{"formula": "In2Al3As5", "sg": "R3m", "xc": "r2SCAN+D3(BJ)", "heat of formation [eV/atom]": -0.48}
{"formula": "CoNi2Ru", "sg": "Cmmm", "xc": "MACE-MPA-0 (machine-learned potential)", "G_Hill [GPa]": 112.9, "Young's modulus (Voigt–Reuss–Hill average) [GPa]": 292.0, "Voigt-Reuss-Hill Poisson ratio ν_VRH": 0.293, "v_L (polycrystal) [km s⁻¹]": 6.300, "polycrystalline shear wave velocity [km s⁻¹]": 3.411, "Debye characteristic temperature from elastic data [K]": 496.9}
{"formula": "HfSn3Se8", "sg": "P1", "xc": "DFT-PBEsol", "average volume per atom [A^3/atom]": 24.4}
{"formula": "NbMoCSi", "sg": "Pmm2", "xc": "AM05", "average volume per atom [A^3/atom]": 12.9}
{"formula": "GaAsSe2Te", "case": "sheet", "xc": "DFT-PBEsol", "mean nearest-neighbour (NN) spacing [Å]": 2.662, "out-of-plane distance between the outermost atoms [Å]": 6.286, "a-axis lattice constant [Å]": 3.806, "mean Ga-site bond distance (CN = 6) [Å]": 2.647}
{"formula": "RuCo8Ni", "sg": "P3m1", "xc": "DFT-PBEsol", "heat of formation [eV/atom]": 0.06}
{"formula": "silica", "sg": "P1", "case": "biaxially strained by +1% in the (001) plane", "xc": "DFT (LDA)", "m_e* [m0]": 1.96, "expt.": "SiO2 (amorphous): electron mass = 0.5 m_e (film, tunnelling effective mass, thermally grown thin oxide, Fowler-Nordheim tunnelling)"}
{"formula": "SrCd2As2", "sg": "P-3m1", "xc": "SevenNet-l3i5 (machine-learned potential)", "remark": "without LO-TO splitting", "highest optical phonon frequency at Γ [cm⁻¹]": 145}
{"formula": "palladium", "xc": "PBE+SOC", "electronic density of states near the Fermi level (within about 0.2 eV) [states/eV per atom]": 2.170, "Fermi velocity averaged over the Fermi surface [10⁵ m/s]": 2.714}
{"formula": "tetragonal WO3", "sg": "P4/ncc", "case": "-3% biaxial strain in the (100) plane", "xc": "PET-OMAD-S (machine-learned potential)", "strain energy per atom [meV atom⁻¹]": 17.92, "half-trace of the in-plane stress tensor (compression negative) [GPa]": -7.658}
{"formula": "InGa2Al3N6", "sg": "P3m1", "case": "biaxially strained by -0.8% in the (10-10) plane", "xc": "DFT-PBE", "c-axis lattice parameter [Å]": 15.69, "calculated density [g cm⁻³]": 4.944, "mean nearest-neighbour (NN) spacing [Å]": 1.929, "shortest Ga–neighbor distance in the first coordination shell [Å]": 1.966, "distance from gallium to the furthest atom in its first coordination sphere [Å]": 1.972, "strain component in the direction normal to (10-10) [%]": 0.518}
{"formula": "ScInO3", "sg": "R32", "xc": "MACE-MPA-0 (machine-learned potential)", "remark": "without LO-TO splitting", "highest optical phonon frequency at Γ [cm⁻¹]": 590}